| Crystal | Symmetry | Functional | Remark | Result |
|---|---|---|---|---|
| Ni3C | R-3c, rhombohedral | rev-vdW-DF2 | not checked against measurements | harmonic formation enthalpy at 298 K 0.026 eV/atom |
| cubic ZrN | - | optB88-vdW//rev-vdW-DF2 | not checked against measurements | enthalpy of formation at 298 K from solid Zr and N2 gas at 1 bar (harmonic approximation) -1.947 eV/atom |
| β-RuP4 | P-1 | RPBE//rev-vdW-DF2 | not checked against measurements | ΔfH at T = 298 K, harmonic, referenced to Ru(s) + black P -0.452 eV/atom |
| TaF5 | C2/m, monoclinic | r²SCAN+rVV10//rev-vdW-DF2 | not checked against measurements; has imaginary modes | enthalpy of formation at 298 K from solid Ta and F2 gas at 1 bar (harmonic approximation) -3.467 eV/atom |
| Ti5P3 | Pnma, orthorhombic | rev-vdW-DF2 | not checked against measurements | ΔfH at T = 298 K, harmonic, referenced to Ti(s) + black P -1.168 eV/atom |
| Nb2P | Pmma, orthorhombic | optB88-vdW//rev-vdW-DF2 | not checked against measurements | ΔfH at T = 298 K, harmonic, referenced to Nb(s) + black P -0.806 eV/atom |
| VCl3 | R-3, rhombohedral | RPBE//rev-vdW-DF2 | not checked against measurements; has imaginary modes; open d shells are described poorly without a U | enthalpy of formation at 298 K from solid V and Cl2 gas at 1 bar (harmonic approximation) -1.168 eV/atom |
| Pt8Al21 | I4_1/a, tetragonal | optB88-vdW//rev-vdW-DF2 | - | harmonic formation enthalpy at 298 K -0.779 eV/atom |
| IrI3 | Fddd, orthorhombic | r²SCAN+rVV10//rev-vdW-DF2 | not checked against measurements | enthalpy of formation at 298 K from solid Ir and I2 gas at 1 bar (harmonic approximation) -0.487 eV/atom |
| ZrCl4 | P2/c, monoclinic | rev-vdW-DF2 | not checked against measurements; has imaginary modes | enthalpy of formation at 298 K from solid Zr and Cl2 gas at 1 bar (harmonic approximation) -1.970 eV/atom |
| NbI5 | P-1, triclinic | optB88-vdW//rev-vdW-DF2 | not checked against measurements; has imaginary modes | enthalpy of formation at 298 K from solid Nb and I2 gas at 1 bar (harmonic approximation) -0.832 eV/atom |
| Cu3Al | Pmmn, orthorhombic | r²SCAN+rVV10//rev-vdW-DF2 | - | harmonic formation enthalpy at 298 K -0.202 eV/atom |